Task: estimate the r2SCAN meta-GGA result for Zr4C3N [Pm-3m, cubic].
Answer: density of states within about 0.4 eV of the Fermi level 0.199 states/eV per atom

Q: What does DFT (PBE) give for Sn5Ge3 [P-43m, cubic]?
A: The density of states within about 0.4 eV of the Fermi level is 0.105 states/eV per atom and the energy of mixing from Ge and Sn in the Fd-3m structure is 38.48 meV/atom.

Task: estimate the DFT (PBE) result for CoNi2Si3Ge3 [Imm2, orthorhombic].
Answer: density of states within about 0.4 eV of the Fermi level 0.288 states/eV per atom and energy of mixing from CoNi2Si6 and CoNi2Ge6 in the Immm structure 47.00 meV/atom

Q: What does r2SCAN meta-GGA give for La2Ni3PdZn3Ge3 [P3m1, trigonal]?
A: The density of states within about 0.4 eV of the Fermi level is 0.489 states/eV per atom.

Task: estimate the optB88-vdW result for a neutral vacancy on the copper sublattice (V_Cu) in WMoCuAl5 [P4/mmm, tetragonal] (supercell of 32 atoms).
Answer: density of states within about 0.4 eV of the Fermi level 0.183 states/eV per atom

Q: What does DFT (PBE) give for BaTi2As2O [P4/mmm]?
A: The density of states within about 0.4 eV of the Fermi level is 0.607 states/eV per atom.

Q: What does DFT (PBEsol) give for Na2Re2AsP [P4mm, tetragonal] (at a (001) biaxial strain of +3%)?
A: The density of states within about 0.4 eV of the Fermi level is 0.582 states/eV per atom.

Task: estimate the r2SCAN+rVV10 result for W2MoN3 [P-6m2, hexagonal].
Answer: density of states within about 0.4 eV of the Fermi level 0.513 states/eV per atom